First-principles data

Calculations on YSc2Te4 (space group Cmcm) with r²SCAN+rVV10 yield a saturation magnetisation μ_0M_s of 0.014 T and a spin polarization at the Fermi level of 29 %. With r²SCAN+rVV10, we obtain for MnAgCsTe$_{3}$ (space group #11) a saturation magnetisation μ_0M_s of 0.19 T and a spin polarization at the Fermi level of 76 %.